Computed values

LAK on r²SCAN geometries predicts that an O atom (bonded to 1 In, 2 Ga and 1 Zn at 1.91 to 2.21 Å) in amorphous In-Ga-Zn oxide (In:Ga:Zn = 1:2:1) (defect-free, quenched sample 1) (remark: such values missed their lab check; a learned potential made the glass) has a ¹⁷O C_Q of 2.90 MHz.
r²SCAN+rVV10 predicts that Si-doped m-ZrO2 (P21/c), 3.12 cat% Si (stress-free, one quasi-random Zr31SiO64 cell) (remark: not checked against measurements) has an ε∞ (mean) of 4.82.